According to ωB97X-D3(BJ), the protonolysis reaction SiHCl₂N(CH₃)₂(g) + HCl(g) → SiCl₃N(CH₃)₂(g) + H₂(g) has a Si-Cl distance (new bond, first product) of 2.04 Å, a Si-Cl Mayer BO (bond formed, product 1) of 1.20, a Hirshfeld charge of Si in the first product of 0.38 e, an internuclear distance R(H–H) of the bond created in the second product of 0.76 Å and a H–H Mayer bond order (newly formed bond, second product) of 1.00.